DFT results

* AgNiTe2 (R-3m): r2SCAN nearest-neighbour Ni–Te distance 2.63 Å, nearest-neighbour Ag–Te distance 2.99 Å